crystal  space group  method  G [GPa]  E-modulus [GPa]
orthorhombic SrPdIn  Pnma  GGA-PBEsol  25  65
triclinic K$_{8}$Li$_{31}$Al$_{8}$O$_{32}$  P1  r²SCAN  39  98
AgPb15Te24  P1  r2SCAN+rVV10  14  37
orthorhombic lanthanum rhodate  -  r²SCAN  63  171
CaIn2Bi  P4/mmm  r2SCAN+rVV10  15  40
orthorhombic Zn$_{2}$VN$_{3}$  Cmc2$_{1}$  r2SCAN+rVV10  66  176
monoclinic YCuSe$_{2}$  P2$_{1}$/c  r²SCAN  36  93
monoclinic NaSn$_{2}$Te$_{3}$  C2/m  r2SCAN+rVV10  17  46